HfTa₂WC₄ (space group R3m) by MACE-MPA-0 (machine-learned potential) => volume per atom 11.2 Å^3/atom